Calculated properties

K2AlRhSeS3 in Cm, monoclinic, 1/1 SL
functional: PBEsol+DMFT
largest paramagnetic-state d-shell local moment at long times: 0.000 μB
largest instantaneous d-shell magnetic moment: 1.143 μB

Sc-Ru-Co compound Sc3Ru2Co in P4/mmm, tetragonal
functional: PBEsol+DMFT
largest paramagnetic-state d-shell local moment at long times: 0.191 μB
largest instantaneous d-shell magnetic moment: 1.415 μB
quasiparticle mass renormalization: 1.203

titanium tungsten carbide (Ti2W2C3) in C2/m, monoclinic
functional: PBEsol+DMFT
largest paramagnetic-state d-shell local moment at long times: 0.000 μB
largest instantaneous d-shell magnetic moment: 1.528 μB
quasiparticle mass renormalization: 1.028

Rh3Ir in P63/mmc
functional: PBEsol+DMFT
largest paramagnetic-state d-shell local moment at long times: 0.143 μB
largest instantaneous d-shell magnetic moment: 1.311 μB
quasiparticle mass renormalization: 1.169